First-principles data

At the GGA-PBEsol level, the (100) face of TiNb2 (I4/mmm, tetragonal) (film thickness 11.4 Å) shows a surface energy of 2.20 J/m².
At the HSE level, the (10-10) surface of CoNiGe (P-62m) (17.1 Å film) (remark: doubtful: it includes the strain energy of another functional's geometry) shows a surface energy of -1.21 J/m².
At the PBEsol+D3(BJ) level, the (11-20) face of CsKCd2Sb2 (P-3m1, trigonal) (film thickness 7.2 Å) (remark: doubtful: it includes the strain energy of another functional's geometry) shows a surface energy of 0.57 J/m².
According to PET-OMat-S (machine-learned potential), the (110) face of Zr3FeN (Cmcm, orthorhombic) (film thickness 6.2 Å) has a surface energy of 1.68 J/m².
At the r²SCAN level, the (10-10) face of Ti2RuAl3 (P6_3/mmc, hexagonal) (film thickness 8.8 Å) shows a surface energy of 1.67 J/m².
At the PET-OMat-S (machine-learned potential) level, the (10-10) surface of La2Pd4InAl (P-3m1) (3.9 Å film) shows a surface energy of 1.22 J/m².
According to HSEsol, the (110) surface of Ca5Zn4Ge (P4/mmm) (10.1 Å film) (remark: doubtful: it includes the strain energy of another functional's geometry) has a surface energy of 0.73 J/m².
At the r2SCAN+SOC level, the (10-10) face of Ca2Pd6Ge3 (P-62m, hexagonal) (film thickness 6.3 Å) (remark: doubtful: it includes the strain energy of another functional's geometry) shows a surface energy of 1.06 J/m².
At the HSE level, the (001) face of Ni3Ge4 (C2/m, monoclinic) (film thickness 14.0 Å) (remark: doubtful: it includes the strain energy of another functional's geometry) shows a surface energy of 1.25 J/m².
At the HSE level, the (11-20) face of SrCa2Zn2Ga2 (R-3m, rhombohedral) (film thickness 11.2 Å) (remark: doubtful: it includes the strain energy of another functional's geometry) shows a surface energy of 0.87 J/m².
At the PET-OMat-S (machine-learned potential) level, the (010) surface of W7Ag (Cmmm) (8.9 Å film) shows a surface energy of 2.70 J/m².
According to HSE, the (100) face of Hf2Co2Au (P4/mbm, tetragonal) (film thickness 10.4 Å) (remark: doubtful: it includes the strain energy of another functional's geometry) has a surface energy of 2.15 J/m².
At the HSE12s level, the (100) face of VCoGe (Pnma, orthorhombic) (film thickness 14.9 Å) (remark: doubtful: it includes the strain energy of another functional's geometry) shows a surface energy of 2.03 J/m².
According to vdW-DF-C09, the (10-10) face of Mg5Y (R32, rhombohedral) (film thickness 6.4 Å) (remark: doubtful: it includes the strain energy of another functional's geometry) has a surface energy of 0.91 J/m².
According to r²SCAN, the (001) face of Ba3Sr (Cmcm, orthorhombic) (film thickness 6.8 Å) has a surface energy of 0.33 J/m².
At the GGA-PBEsol level, the (001) face of HfMn4As2 (P4_2/mnm, tetragonal) (film thickness 9.4 Å) (remark: doubtful) shows a surface energy of 2.27 J/m².